With r2SCAN+rVV10, we obtain for a surface O atom (bonded to 4 Mg, and to Al of the adsorbate; 0.3 Å above the adsorbate-free surface's top heavy atom) beside intact adsorbed AlMe2Cl on pristine MgO(100) (adsorbate coverage of 0.71 per nm²) a distance from O to its nearest bonded Mg neighbour of 2.19 Å, a longest O–Mg bond of 2.24 Å and an O–Al(ads) bond length of 1.83 Å.